DFT results

InGaZnO4 (space group P2/m), Li_Zn-V_In, with its cations ordered, on the In site with 6 O neighbours at a mean 2.19 Å, net spin 2 μB at charge 0 and 1 μB at charge -1
functional: HISS
remark: the same atoms are lower as another defect; from an extrapolated curve; such barriers missed their lab check, and real ones can be far lower
ΔEb for hole capture, q = -1 (classical, from potential energy curves along the configuration coordinate): 0.03 eV

unsupported (110) nanosheet comprising 4 cationic layers of t-ZrO2 (P42/nmc), indexed on a 3.6 × 3.6 × 5.2 Å cell, with 2 × (O replaced by 2 F) on each face per 26 Å² cell
functional: r2SCAN+rVV10
remark: not checked against measurements
ΔE_bulk of the parent phase relative to the m-phase (P21/c): 60.9 meV per cation

SiH3OCH(CH2N(CH3)2)(CH3)/Cu(111)
functional: rev-vdW-DF2
remark: some starts fell apart, so it may be short-lived
r_max(C–C), adsorbate-internal bonds: 1.53 angstrom
longest C–N bond in the adsorbed species: 1.45 angstrom
C–O bond distance in the adsorbate: 1.43 angstrom
O–Si bond distance in the adsorbate: 1.66 angstrom
longest Si–H bond in the adsorbed species: 1.50 angstrom

interstitial O2 molecule in a-InGaO with In:Ga = 1:1, at a site beside a void where it rests at charge 0 as a triplet O2 molecule, with O bonded to no metal, and O bonded to no metal
functional: HISS
remark: a learned potential made the glass; not checked against measurements, and a related check on crystals missed; one site in one model
transition level ε(0/2-) measured down from the CBM: 0.44 eV
transition level ε(0/-) measured down from the CBM: 0.81 eV
transition level ε(-/2-) measured down from the CBM: 0.06 eV

oxygen vacancy in amorphous In–Ga–Zn–O (In:Ga:Zn = 1:3:6), mean over samples
functional: HSE06 (relaxed in HSE06) + transition-state theory with r2SCAN prefactors
remark: a learned potential made the glass; not checked against measurements
activation energy for defect diffusion (charge +2, 100–400 °C): 1.51 eV

rhombohedral AgSbTe2, r2SCAN structure
functional: DFT-PBEsol
remark: without dispersion, so weakly bound layers or chains may lie too far apart; the lattice has imaginary phonons at 295 K in one or more functionals
ballistic-limit conductance per cross-sectional area, current crossing the (0001) plane: 0.247 ×10¹⁵ S/m²
ballistic-limit conductance per cross-sectional area, current crossing the (10-10) plane: 0.248 ×10¹⁵ S/m²
ballistic-limit conductance per cross-sectional area, current crossing the (11-20) plane: 0.246 ×10¹⁵ S/m²
ballistic-limit conductance per cross-sectional area, current crossing the (10-11) plane: 0.242 ×10¹⁵ S/m²

diamond cubic Si (space group Fd-3m), interstitial Li, charge +1, Td symmetry, atom: the defect's Li, with 10 Si as neighbours
functional: DFT (r2SCAN)
ωE (stiffest axis, all other atoms clamped): 399 cm^-1
middle principal Einstein frequency of the atom with the rest of the lattice held fixed: 399 cm^-1
lowest principal Einstein frequency of the atom with the rest of the lattice held fixed: 397 cm^-1
highest single-atom vibrational wavenumber in a 64-site cell with one k-point and all other atoms frozen: 401 cm^-1

CH3C(C)C(CH)CH3 adsorbed on CsCl-type RuSi(110) with Ru/Si termination
functional: optB88-vdW//rev-vdW-DF2
remark: the same calculation in rev-vdW-DF2 missed its lab check
energy of formation from CH4(g) and H2(g): 6.00 eV